Crystal, Space group, Case, Functional, Remark, Result
"Si-H bond of Si(SiH3)2(OH)-H, a cluster model of Si, cleaved in water by OH⁻ with N(CH3)4⁺", -, "3 further explicit waters, etchant at 1 mol/L, its parts already together, associative path", ωB97M-V/SMD//B3LYP-D4, "this method missed its lab check; rough, as its top isn't a saddle", gas-phase electronic part of the Gibbs energy barrier at 25 °C 102.0 kJ/mol; continuum solvation part of the Gibbs energy barrier at 25 °C -34.6 kJ/mol; zero-point part of the Gibbs energy barrier at 25 °C -12.7 kJ/mol; thermal enthalpy part of the Gibbs energy barrier at 25 °C -3.7 kJ/mol; entropic (-TΔS) part of the Gibbs energy barrier at 25 °C 8.6 kJ/mol
interstitial Ni atom in a-SiOₓ (x = 1.75), -, "charge +3, Fermi level at mid-gap, mean over cells' lowest sites", DD-PBE0 on r²SCAN geometries, not checked against measurements; the glass is a bond-switching model; charge or spin leaves the guest in some cells; an electronic state is unsure, solution energy (against a free Ni atom) 4.09 eV
Al7 B1 N8, "Cm, No. 8", "rhenium substitutional on boron, an ordered alloy", DD-RSH-CAM, -, "distance from the Re atom to its nearest neighbour, N (charge +4) 1.80 Å; displacement of the Re atom from the lattice site (charge +4) 0.10 Å; distance from the Re atom to its nearest neighbour, N (charge +3) 1.84 Å; displacement of the Re atom from the lattice site (charge +3) 0.15 Å; distance from the Re atom to its nearest neighbour, N (charge +2) 1.91 Å; displacement of the Re atom from the lattice site (charge +2) 0.23 Å"
amorphous In-Ga-Zn oxide (In:Ga:Zn = 3:2:1), -, "O atom (bonded to 3 In and 1 Zn; 3.72 Å from the defect) at an O vacancy (charge 0; the missing O was bonded to 2 In and 1 Ga; nearest metals In at 1.5 Å, In at 1.8 Å, Ga at 2.2 Å, In at 3.6 Å and Ga at 3.7 Å)", r2SCAN meta-GGA, not checked against measurements; a learned potential made the glass; the structure isn't a minimum in HSE06; with the core hole its sign may differ, initial-state O 1s binding-energy shift (relative to its element's mean in the defect-free film) 0.07 eV; initial-state O 1s binding-energy shift (relative to the same atom without the defect) -0.05 eV